Simulation summary

| Compound | Symmetry | Theory | Resistivity times mean free path along worst axis [×10⁻¹⁶ Ω m²] | Spin polarisation of current [%] |
|---|---|---|---|---|
| intermetallic Sc₈RuGa₂ | No. 12 | r²SCAN | 40.5 | 5 |
| intermetallic Co₄Ni₈Cu | No. 12 | r²SCAN | 9.93 | 82 |